Simulation summary

Within MS2, La₂BiScO₆ [P4/mmm, no. 123] is found to have a D(E) averaged from about 0.2 eV below to about 0.2 eV above EF of 0.364 states/eV per atom.